{"compound": "triclinic C7H7ClO4", "space_group": "P-1", "system": "at a pressure of 2 GPa", "method": "mBJ", "calculated smallest direct gap [eV]": 3.345}
{"compound": "trigonal strontium sodium sulfide SrNa2S2", "space_group": "P-3m1", "method": "r²SCAN50", "calculated smallest direct gap [eV]": 6.448}
{"compound": "monoclinic ordered In0.6Al0.3Ga0.1P", "space_group": "Pm", "system": "-3% isotropic strain within the (100) plane", "method": "r²SCANh", "calculated smallest direct gap [eV]": 1.962}
{"compound": "tetragonal lithium uranium oxide Li4UO5", "space_group": "I4/m", "system": "+1.5% isotropic strain within the (001) plane", "method": "DD-r²SCANH", "calculated smallest direct gap [eV]": 5.102}
{"compound": "BeCd3S2Se2", "space_group": "R3m", "method": "PBE0", "calculated smallest direct gap [eV]": 2.488}
{"compound": "C10H10Cl4N2Pt", "space_group": "C2/m", "method": "evGW0@r²SCAN", "calculated smallest direct gap [eV]": 3.198}
{"compound": "aluminum nitride AlN", "system": "[11-20], [1-100] shear strain component = +2.25%", "experimental value": "unstrained AlN (wurtzite, P63mc): band gap 6.0 eV (300 K)", "method": "HISS", "calculated smallest direct gap [eV]": 6.763, "hole mass (harmonic mean over directions) [m_e]": 0.693, "energy relative to the unstrained cell [meV/atom]": 2.313, "shear stress [GPa]": 3.193}
{"compound": "monoclinic Ba2SiTeSe3", "space_group": "P2_1/m", "method": "B3LYP", "calculated smallest direct gap [eV]": 3.094}
{"compound": "monoclinic C10H10Br4N2Zn", "space_group": "P2_1/c", "system": "same cell size and shape as C10H10Cl4N2Zn", "method": "HSE06+D3(BJ)", "calculated smallest direct gap [eV]": 2.909}
{"compound": "tetragonal ordered Mg0.5Hg0.25Zn0.25S", "space_group": "I-42m", "system": "[100], [001] shear strain component = +1.5%", "method": "r²SCANh", "calculated smallest direct gap [eV]": 2.776}
{"compound": "C4H12Al2B12Cl12", "space_group": "P21/c", "system": "at 2 GPa", "method": "DD-r²SCANH", "calculated smallest direct gap [eV]": 5.794}
{"compound": "triclinic C12H16NiO2S8", "space_group": "P-1", "method": "HISS", "calculated smallest direct gap [eV]": 0.859}